DFT results

* Ir4Pt4Cu3Ni3 (P1): PBEsol formation energy 0.0 eV/atom
* Sn3S3Se2Te (#8), sheet, number of layers: 1: rVV10 formation energy -0.2 eV/atom
* CrRh3 (#194): PET-OMat-S (machine-learned potential) formation energy -0.1 eV/atom
* CaLaCuTe3 (#11): LDA (remark: doubtful: it includes the strain energy of another functional's geometry) formation energy -1.2 eV/atom
* Rb3K3Cd6As5P (#157): PET-OMat-S (machine-learned potential) formation energy -0.4 eV/atom
* Ba3AuAg3 (#12): rMS-RPBEl (remark: doubtful: it includes the strain energy of another functional's geometry) formation energy -0.4 eV/atom
* CaIrGaAl (#12): OFR2 (remark: doubtful: it includes the strain energy of another functional's geometry) formation energy -0.7 eV/atom
* Pd16AgAu (#12): PET-MAD-S 1.6 (machine-learned potential) formation energy 0.0 eV/atom